DFT results

At the DFT-PBE level, AgAuSn (I4mm) (remark: doubtful: it includes the strain energy of another functional's geometry) shows a formation energy per atom of -0.02 eV per atom. At the PET-OMat-S (machine-learned potential) level, ZnSnBr6 (R-3) shows a formation energy per atom of -0.77 eV per atom. According to DFT-r2SCAN, Mn3Pd (Pmm2) (remark: doubtful: it includes the strain energy of another functional's geometry) has a formation energy per atom of 0.55 eV per atom. According to DFT-PBEsol, iron palladium (Pm-3m) (remark: not the ground state) has a formation energy per atom of 0.12 eV per atom. According to DFT (LDA), TaW3S8 (P-6m2) (remark: doubtful: it includes the strain energy of another functional's geometry) has a formation energy per atom of -1.06 eV per atom. According to DFT-PBEsol, Mo6PtAl (Pm-3) has a formation energy per atom of -0.20 eV per atom. Experiment gives MgZn2 (MgZn2 type (C14), P63/mmc) a formation enthalpy of -32.7 kJ/mol (298 K). At the DFT-PBEsol level, C15 MgZn2 (Fd-3m) shows a formation energy per atom of -0.14 eV per atom. At the DFT-PBE level, MgZn3O4 (Cm) shows a formation energy per atom of -1.71 eV per atom. At the DFT-PBE level, HfTi5N6 (P-6m2) shows a formation energy per atom of -1.57 eV per atom. According to DFT-PBE, Cd5SeTe4 (I-4) has a formation energy per atom of -0.45 eV per atom. Measurements on GaSb (zincblende, F-43m) find a formation enthalpy of -43.9 kJ/mol (300 K). At the DFT-r2SCAN level, wurtzite GaSb (P63mc) (remark: doubtful: it includes the strain energy of another functional's geometry) shows a formation energy per atom of -0.22 eV per atom. Experimentally, SnO (P4/nmm) has a formation enthalpy of -68.4 kcal/mol (single crystal, 298 K). According to vdW-DF, SnO (Pmn21) has a formation energy per atom of -1.36 eV per atom. At the MACE-MPA-0+D3(BJ) (machine-learned potential) level, Ba2SnTi3O9 (P4/mmm) shows a formation energy per atom of -3.02 eV per atom. According to DFT-r2SCAN, Zn3AlPAs2 (P-6m2) has a formation energy per atom of -0.09 eV per atom. Measurements on HfO2 (phase not stated) find a formation enthalpy of -1113.5 kJ/mol, or -3.8469 eV/atom (298 K). According to DFT-PBE, HfO2 (Pca21) has a formation energy per atom of -3.59 eV per atom. At the PET-OMAD-S (machine-learned potential) level, half-Heusler LiInSn (F-43m) shows a formation energy per atom of -0.24 eV per atom. At the LAK level, In4Ga3Sb6As (R3m) (remark: doubtful: it includes the strain energy of another functional's geometry) shows a formation energy per atom of -0.28 eV per atom. According to PW91, InAlN2 (I-42d) (remark: doubtful: it includes the strain energy of another functional's geometry) has a formation energy per atom of -0.79 eV per atom. At the PBE+D3(BJ) level, WHfO4 (P-6m2) shows a formation energy per atom of -2.26 eV per atom. According to DFT-PBE, Cr4Nb2Ge5 (Ibam) has a formation energy per atom of -0.16 eV per atom. At the DFT-PBEsol level, MnFePtNi5 (Pmmm) shows a formation energy per atom of -0.13 eV per atom. According to DFT-PBEsol, LiSbZr2O6 (C2/m) has a formation energy per atom of -2.64 eV per atom. According to DFT-r2SCAN, Na2PtH4 (I4/mmm) (remark: doubtful: it includes the strain energy of another functional's geometry) has a formation energy per atom of -0.45 eV per atom. According to DFT-PBEsol, RuCoNi2 (F-43m) has a formation energy per atom of 0.26 eV per atom.